DFT results

- Nb2CO2, isolated sheet, +2% biaxial strain in its plane: DFT (PBE) mean density of states in a window of roughly ±0.2 eV centred on EF 0.205 states/eV per atom, strain energy 15.19 meV per atom, mean in-plane stress (σxx + σyy)/2 (negative in compression) 6.900 N/m
- YAgSTe in Pmm2, no. 25: PET-OMat-S+D3(BJ) (machine-learned potential) lowest optical phonon frequency at Γ (imaginary shown as negative) 65.43 cm⁻¹
- NbVC in P4/nmm, no. 129: MACE-MPA-0 (machine-learned potential) VRH shear modulus G 146.3 GPa, E_VRH 373.1 GPa, C11 472.3 GPa, C12 224.0 GPa, C13 148.0 GPa, C33 502.0 GPa
- Cd3ZnS4 in P3m1, no. 156: HSE06@PBE computed Eg (direct) 2.094 eV
- GeSi3 in R3m, no. 160, -1% biaxial strain in the (0001) plane: DFT (PBE) average volume per atom 20.8 Å³/atom
- rock-salt AgBr in Fm-3m: GFN1-xTB (tight binding) electron effective mass 0.60 m_0; vs experiment: electron mass = 0.288 m_e (rocksalt, polaron mass, cyclotron resonance)
- Nb8C3N5 in Amm2, no. 38, +1.5% uniaxial strain along [010]: DFT-LDA mean density of states in a window of roughly ±0.4 eV centred on EF 0.426 states/eV per atom
- LaAgO2 in R-3m, on the lattice of LuAgO2: MS2 reciprocal of the direction-averaged inverse hole effective mass 0.515 m_0